a-InGaZnO$_4$ (low density, 5.53 g/cc), H atom (neighbours In at 1.72 Å (which has 4 O); nearest O at 2.66 and 2.71 Å) at interstitial H (charge -1; as H on metal; nearest metals In at 1.7 Å, Ga at 2.9 Å, In at 2.9 Å, Ga at 3.4 Å and Ga at 3.5 Å) / HSE06 on r²SCAN geometries (remark: such values missed their lab check, which had only other elements; a learned potential made the glass; usually not the lowest form at this charge; includes a lasting rearrangement of the glass) / quadrupole coupling C_Q of ²H: 0.063 MHz / field-gradient asymmetry η: 0.01